Calculated properties

compound  system  method  remark  W 4f7/2 core-level binding energy relative to E_F (calibrated against one experimental peak) [eV]  binding energy offset of the tungsten 4f7/2 photoemission peak from the substrate's own peak [eV]  initial-state W 4f7/2 chemical shift referenced to the substrate signal [eV]  W 4f7/2 core-level shift from the substrate line (final-state part only) [eV]
clean W(110) surface  surface W atom (bonded to H and 10 W, and to Si of the adsorbate; level with the adsorbate-free surface's top heavy atom) beside reacted SiHMe3 (split into C3H9Si (on W) and H (on W)), adsorption density 0.88 nm⁻²  r²SCAN ΔSCF on r²SCAN+rVV10 geometries  its lab check passed, but had no case like this; other products may be lower  31.12  -0.28  -0.18  -0.10